Simulation summary

| Formula | Space group | Functional | Result |
|---|---|---|---|
| O8 Pu1 Te2 Tl2 | No. 2 | r2SCAN+rVV10 | nearest neighbours (Pu–O) 1.78 Å; nearest neighbours (Te–O) 1.86 Å; nearest neighbours (Tl–O) 2.49 Å |
| Ce2 O6 Rb3 Sr1 | No. 12 | r2SCAN+U | nearest neighbours (Ce–O) 2.35 Å; nearest neighbours (Sr–O) 2.55 Å; nearest neighbours (Rb–O) 2.86 Å |